DFT results

With r2SCAN+rVV10, we obtain for the band of the bend of OH bonded to two Hf (mixed with the Hf-O stretch of OH bonded to two Hf; the lower in wavenumber of 2 such; one mode per cell) at the reacting site after the step Hf-O-H* + HfCl4 → Hf-O-HfCl3* + HCl (earlier: HfCl4 binds at O-H and loses Cl as HCl, then H2O replaces the grafted group's Cl with OH, releasing HCl (three times)) on α-cristobalite SiO2(101) with 4.9 single silanols per nm² (1.6 nm² cell) (remark: such values missed their lab check in r2SCAN+rVV10; the product may have lower forms) a harmonic frequency of 472 cm^-1.
Calculations on the band of the rock of CH2 bonded to C and N (mixed with the rock of CH3 bonded to C; the lower in wavenumber of 2 such; 3 modes per cell) at the reacting site after the step O-H* + Hf(NEtMe)4 → O-Hf(NEtMe)3* + HNEtMe on Si(100)-(2×1), with one OH and one H on each dimer, and every OH on the same side of the row (1.2 nm² cell) with GGA-PBEsol (remark: the product may have lower forms) yield an intensity-weighted mean harmonic frequency of 765 cm^-1.
With GGA-PBEsol, we obtain for the band of the Si-N stretch of NH2 bonded to Si (mixed with the motion of the slab's own bonds; 3 modes per cell) at the reacting site before the step N-H* + Hf(NMe2)4 → N-Hf(NMe2)3* + HNMe2 on β-Si3N4(0001) with 6.0 NH2 and 6.0 NH per nm² (1.5 nm² cell) (remark: such values missed their lab check in r2SCAN+rVV10) an intensity-weighted mean harmonic frequency of 823 cm^-1.
Calculations on the band of the O-H stretch of OH bonded to two Al (the lower in wavenumber of 2 such; 4 modes per cell) at the reacting site before the step O-H* + MoOCl4 → O-MoOCl3* + HCl on hydroxylated α-Al₂O₃(0001) slab bearing 15.3 bridging OH per square nanometer of surface (1.4 nm² cell) with rev-vdW-DF2 (remark: such values missed their lab check in r2SCAN+rVV10) yield an intensity-weighted mean harmonic frequency of 3672 cm^-1.